We ran ωB97X-D3(BJ) on the reactant complex of the gas-phase protolysis Ir(Me-amd)(CO)2 + HCl → IrCl(CO)2 + HMe-amd (singlet; HMe-amd: N,N'-dimethylacetamidine, Me-amd: N,N'-dimethylacetamidinate) and found that its Ir-N distance (bond that the reaction breaks) is 2.08 Å, its Ir-N Mayer bond order (bond that the reaction breaks) is 1.08, its H-Cl distance (bond that the reaction breaks) is 1.33 Å, its H-Cl Mayer bond order (bond that the reaction breaks) is 0.79, its Ir-Cl distance (bond that the reaction forms) is 3.45 Å and its Ir-Cl Mayer bond order (bond that the reaction forms) is 0.09.